Task: estimate the rev-vdW-DF2//r²SCAN+rVV10 result for AlMe2Cl adsorbed on bare α-quartz SiO2(0001), closed by siloxane bridges (coverage 0.70 × 10¹⁴ cm⁻², molecular state) (remark: not checked against measurements; counts from the monomer, though the vapour can be largely dimers).
Answer: E$_{slab}$+ads − E$_{slab}$ − E$_{ads}$,free -0.48 eV